Task: estimate the HSE06 result for Al2TaC2 (Imm2) (remark: doubtful: it includes the strain energy of another functional's geometry).
Answer: energy relative to the C2/c order 17.82 meV/atom

Q: What does LDA give for YScTe4 (C2/m) (remark: doubtful: it includes the strain energy of another functional's geometry)?
A: The energy relative to the C2/c order is -14.07 meV/atom.